DFT results

Task: estimate the r2SCAN+rVV10 result for a vacuum-separated Hf$_{0.5}$Zr$_{0.5}$O$_2$ (011) slab containing 8 cation planes and constructed from the nonpolar orthorhombic structure (space group Pbcn) (indexed on a 4.9 × 5.7 × 5.2 Å cell, Hf and Zr in alternate planes, with 2 H2O taken up on each face per 38 Å² cell) (remark: not checked against measurements; it may have no barrier to the lower form; sensitive to the arrangement of H; only metastable).
Answer: mean cation Bader charge in cation layer 1 (counted from the face with the higher vacuum level) 2.66 e, mean cation Bader charge in cation layer 2 (counted from the face with the higher vacuum level) 2.68 e, mean cation Bader charge in cation layer 3 (counted from the face with the higher vacuum level) 2.68 e, mean cation Bader charge in cation layer 4 (counted from the face with the higher vacuum level) 2.68 e, mean cation Bader charge in cation layer 5 (counted from the face with the higher vacuum level) 2.68 e and mean cation Bader charge in cation layer 6 (counted from the face with the higher vacuum level) 2.68 e